DFT results

Within DFT (r2SCAN), the Mn-Ru-Al compound MnRuAl₂ (No. 123) is found to have a resistivity times mean free path along worst axis of 32.4 ×10⁻¹⁶ Ω m².

Within DFT (r2SCAN), trisodium antimonate (No. 13) is found to have an electron effective mass of 0.41 m_e.

Within DFT (r2SCAN), the lanthanum magnesium palladium antimonide LaMgPd₄Sb₂ (No. 166) is found to have an elastic constant (C11) of 160 GPa, an elastic constant (C12) of 103 GPa, an elastic constant (C13) of 66.1 GPa, an elastic constant (C33) of 129 GPa, an elastic constant (C44) of 23.4 GPa and an elastic constant (C14) of -6.8 GPa.

the lanthanum iron antimonide La₂Fe₄Sb₅ (No. 8) was studied in DFT (r2SCAN), where its formation energy equals -0.47 eV/atom.